Calculated properties

compound	system	functional	remark	shift of the onset of the O K-edge absorption (relative to the same atom without the defect) [eV]	shift of the centroid of the O K-edge absorption (relative to the same atom without the defect) [eV]
amorphous InGaZnO4 of low density (5.53 g/cm³)	O atom (neighbours Zn at 1.86 Å (which has 3 O), In at 2.03 Å (4 O), In at 2.19 Å (6 O); 2.82 Å from the defect) at an O vacancy (charge +2; the missing O was bonded to 2 In and 1 Ga; nearest metals In at 2.4 Å, In at 2.5 Å, Ga at 2.9 Å, Ga at 3.0 Å and Zn at 3.1 Å)	r2SCAN with a full core hole	such values missed their lab check; a learned potential made the glass	-1.15	0.01